Simulation summary

PET-OMat-S (machine-learned potential) predicts that WMoN2 (space group Cm, #8) has a bulk modulus of 351 GPa. SevenNet-l3i5 (machine-learned potential) gives the (111) surface of LaIn3 (space group Pm-3m) (10.9 Å film) a surface energy of 0.43 J/m². DFT-r2SCAN gives a (1 0 0) slab of CrB-type calcium monosilicide (space group Cmcm, #63) (4.5 Å thick layer) a work function of 3.18 eV. DFT-PBEsol gives a (1 0 0) slab of LiSnSb (space group Cmc21, #36) (8.5 Å thick layer) an electron affinity of 3.95 eV. PBE+D3(BJ) gives a (11-20) slab of KInS2 (space group R-3m, #166) (7.9 Å thick layer) an ionization potential of 5.20 eV. revPBE predicts that BaSrTi2O6 (BST50) (space group Imm2, #44) has a volume of 13.3 Å³ per atom. MACE-MPA-0 (machine-learned potential) predicts that a 2D sheet of SnPt2Se6 has a formation energy of -0.36 eV per atom. PBE+D3(BJ) predicts that a 2D sheet of Bi2Sb2Te5Se (space group Cm, #8) (1-layer) (remark: doubtful) has an electron affinity of 4.47 eV. DFT-PBE gives N incorporated on the O sublattice (4-fold site) in InAl3O6 (space group R3, #146) (x_N = 8.33%) a lattice constant a of 5.023 Å, a lattice constant c of 13.52 Å, a mean distance from the doped site to its 4 nearest neighbours of 2.035 Å and a change in volume per atom of 1.232 %. DFT-PBEsol gives a (0 1 0) slab of InGaS3 (space group Cc, #9) (10.0 Å thick layer) a surface energy of 0.65 J/m². DFT-PBE gives Ga4SbAs3 (space group P-43m, #215) a lattice constant a of 5.883 Å. DFT-PBE predicts that the (010) surface of TaNb2C3 (space group Immm) (9.0 Å film) (remark: doubtful: the k-mesh, or the interpolation on it, may be too coarse) has a density of states within about 0.2 eV of the Fermi level of 0.381 states/eV per atom. DFT-PBE gives a (0 1 0) slab of Zr3TiN2 (space group Amm2, #38) (7.7 Å thick layer) a surface energy of 2.15 J/m². DFT-PBE gives a neutral Ga vacancy in Ga3PO7 (space group R3m) (33-atom cell, from the pure elements) a formation energy of 9.52 eV. DFT-PBEsol gives a neutral vacancy on the Si sublattice in GeSiO4 (space group Cmmm, #65) (calculated in a cell of 24 atoms) (remark: doubtful: the moment doesn't fit the electron count, so bands are partly filled on this k-mesh) a calculated widest gap near the Fermi level of 2.885 eV and a calculated gap between filled and empty levels of 0.000 eV. optB88-vdW gives a (1 1 1) slab of β-lead fluoride (6.8 Å thick layer) an electron affinity of 2.29 eV.